intermediate in the aqueous cleavage of the Si-Si bond of SiHF-Si on an edge of a ten-atom cage cut from silicon and capped with H, as on a (100) face (a cluster model of silicon) by HF with H3O⁺, 3 further explicit waters, etchant at 1 mol/L, its parts already together, associative path; at this point: adduct by B3LYP-D4/C-PCM => Si-Si distance (bond to the leaving group) 2.355 Å
the third transition state in the aqueous cleavage of the Si-Si bond of SiH2(SiH3)-SiH3 (a cluster model of silicon) by OH⁻, 2 further explicit waters, etchant at 1 mol/L, associative path; at this point: H transfer by B3LYP-D4/C-PCM => Si-Si distance (bond to the leaving group) 4.063 Å, magnitude of the imaginary frequency 1037 cm-1
third intermediate in the aqueous cleavage of the Si-Si bond of SiH2(NH2)-SiH3 (a cluster model of silicon-rich nitride) by F⁻, 3 further explicit waters, etchant at 1 mol/L, associative path; at this point: adduct by B3LYP-D4/C-PCM => Si-Si distance (bond to the leaving group) 2.451 Å
second intermediate in the aqueous cleavage of the Si-Si bond of SiH3-SiH3 (a cluster model of silicon) by F⁻, 6 further explicit waters, etchant at 1 mol/L, associative path; at this point: with the bond broken and a new group on the center by B3LYP-D4/C-PCM => Si-Si distance (bond to the leaving group) 3.540 Å, Si-F distance (new bond) 1.660 Å, angle between the new bond and the bond to the leaving group 164 degrees